Simulation summary

1. tellurium(VI) oxide (TeO₃) in P6₃22, No. 182: r2SCAN meta-GGA n(Te 5s) per atom summed over filled states 0.7, occupied Te 5s band center relative to the valence band maximum -10.22 eV, n(Te 5p) per atom summed over filled states 1.3, occupied Te 5p band center relative to the valence band maximum -5.99 eV, n(O 2p) per atom summed over filled states 5.0, occupied O 2p band center relative to the valence band maximum -2.38 eV